According to r2SCAN meta-GGA, Hf4Mo2C3As3 (space group C2/c) has a nearest neighbours (Mo–C) of 2.18 Å, a nearest neighbours (Hf–C) of 2.28 Å and a nearest neighbours (Mo–As) of 2.67 Å.

According to r²SCAN+rVV10, Cs₃CuBr₅ (space group Ibam) has a nearest neighbours (Cu–Br) of 2.38 Å and a nearest neighbours (Cs–Br) of 3.48 Å.

At the r2SCAN meta-GGA level, Sc₁₃Mg₂ (space group P-1) shows a nearest neighbours (Sc–Mg) of 3.00 Å and a nearest neighbours (Sc–Sc) of 3.04 Å.

According to r²SCAN+rVV10, C₇H₁₂Ag₃N₃O₆S (space group P-1) has a nearest neighbours (Ag–O) of 2.09 Å.